Simulation summary

When a C atom (in C10H9Co2O4; bonded to O and Co; one of 2 alike) of reacted dicobalt hexacarbonyl tert-butylacetylene (split into C10H9Co2O4 (on Ir), 2 × CO (on Ir) and H (on Ir)) on clean Ir(111) (θ = 0.63 nm⁻²) is calculated with RPBE ΔSCF on r2SCAN+rVV10 geometries (remark: not checked against measurements; other products may be lower), the core-level C 1s binding-energy shift (relative to C bonded to O and Co in gaseous CCTBA, a mean over 6 such atoms, after adding the adsorbate-free surface's work function) is -1.95 eV.